Simulation summary

We ran r2SCAN-D4//ωB97X-D3(BJ) on the gas-phase dissociative electron attachment e⁻ + Ge(dmae)2 → Ge(dmae)⁻ (rearranged) + dmae (dmae: 2-dimethylaminoethoxo) (remark: not checked against measurements) and found that its thermochemical threshold energy at 0 K is 3.48 eV.
When Zn_5 on Mo(110)-(2×1)-O (0.5 ML, threefold hollow sites) (most stable cluster geometry obtained, surface reaction not included) is calculated with RPBE (remark: the same calculation in r2SCAN+rVV10 missed its lab check; a larger cell may hold a lower, longer shape; a cluster changed between flat and heaped in this method; the flat form isn't level), the binding energy per atom against isolated adatoms (positive if bound) is 0.15 eV, the energy per atom relative to the bulk metal is 0.24 eV, the binding energy per atom against free atoms (positive if bound) is 0.50 eV and the energy to split into adsorbed clusters of 3 and 2 atoms is 0.03 eV.
When bare GaAs(110) following bromine adsorption, 1.5 × 10¹⁴ cm⁻² Br added (cell area 1.35 nm²) is calculated with r2SCAN+rVV10 (remark: this method missed its lab check on level shifts), the highest occupied level of the slab's upper half (relative to vacuum) is -5.56 eV and the lowest unoccupied level of the slab's upper half (relative to vacuum) is -4.40 eV.
We ran r2SCAN with half a core hole on an O atom (neighbours In at 2.18 Å (which has 6 O), In at 2.25 Å (6 O), In at 2.25 Å (7 O), In at 2.28 Å (6 O)) in In-Zn-O in the amorphous phase (In:Zn at. ratio 5:1) (defect-free, melt-quenched sample 6, broadened by 1 eV, energy scale aligned to the experimental peak of ZnO) (remark: not checked against measurements; a learned potential made the glass) and found that its peak cross-section of the O K-edge absorption (1st of 3 peaks) is 1.48 Mb, its peak cross-section of the O K-edge absorption (2nd of 3 peaks) is 0.72 Mb and its peak cross-section of the O K-edge absorption (3rd of 3 peaks) is 0.62 Mb.
When Sc on the Zr sublattice at the 180° domain boundary on (010) in polar orthorhombic ZrO2 (Pca2_1, No. 29) (tetragonal order reversed and polar layers in registry across the DW (local Pbca structure), defect charge -1, site (0, 0, 0) of the nonpolar reference cell, 1 defect/54 Å² of DW, DW propagation by O displacement across the cation plane) is calculated with LDA on r2SCAN+rVV10 geometries (remark: not checked against measurements), the barrier for the same area of wall without the defect is 0.690 eV.
We ran RPBE ΔSCF on r2SCAN+rVV10 geometries on a C atom (bonded to 3 H and N; one of 4 alike) of intact adsorbed Mo(NtBu)2(NMe2)2 on clean Cu(111) surface (adsorbate coverage of 0.67 per nm²) (remark: not checked against measurements) and found that its core-level C 1s binding-energy shift (relative to C bonded to 3 H and N in gaseous Mo(NtBu)2(NMe2)2, after adding the adsorbate-free surface's work function) is -0.57 eV.
We ran r2SCAN+rVV10 on Mg-substituted wurtzite AlN, 18.8% on cation sites, with 6.25% of N sites vacant to compensate (zero stress, one Al39Mg9N45 SQS supercell, coherent switching path through the planar layered-hexagonal structure) and found that its volume per cation site (at the transition state) is 20.65 Å³, its c/a ratio (at the transition state) is 1.323 and its theoretical band gap (at the transition state) is 0.7 eV.
When gaseous Nb(NtBu)(OH)2 (name: (tert-butylimido)dihydroxoniobium) is calculated with binary-encounter-Bethe (BEB) theory on G0W0 levels//ωB97X-D3(BJ) (remark: not checked against measurements), the peak total electron-impact ionization cross section is 23.7 Å² and the electron energy at the peak of the ionization cross section is 76 eV.
We ran hybrid DFT (HSE06) on Au adatom on free-standing monolayer TiS3 (remark: depends on the cell's size; not checked against measurements) and found that its binding energy of the free neutral atom to the sheet (positive if bound) is 0.94 eV.
We ran HSE06 (relaxed in HSE06) on F on O's site in amorphous In-Ga-Zn oxide (In:Ga:Zn = 5:1:6) (mean over sites) (remark: a learned potential made the glass; not checked against measurements; a lower hop is often missed; one hop doesn't show how mobile it is) and found that its lowest single-hop barrier (charge +1, F moves to another place) is 1.73 eV.
We ran rev-vdW-DF2 on the reaction SiH3N(CH3)2* → SiH2N(CH3)2* + H* on Ni/Si-terminated NiSi(111) precovered with 6.9 Cl per nm² (1.16 nm² cell) (remark: the surface itself rearranges; the layer rearranges into a higher form than its reference, and a lower one may exist) and found that its Si-H distance in the transition state (breaking bond) is 2.20 Å, its magnitude of the transition state's imaginary frequency (rigid slab) is 115 cm-1, its net Bader charge on the adsorbate in the transition state is -0.09 e and its zero-point correction to the forward barrier is -0.04 eV.
We ran r2SCAN+rVV10 on the reaction Si2H6(g) → SiH3* + SiH3* (dissociative adsorption; SiH3 goes to the Ga atom and SiH3 to the P atom) at the two atoms of one dimer (bare Ga and bare P) on clean GaP(001)-2×4 with mixed dimers (2.36 nm² cell) (remark: the path's product lies well above the lowest) and found that its length of the new Si-Ga bond in the product is 2.61 Å and its length of the new Si-P bond in the product is 2.23 Å.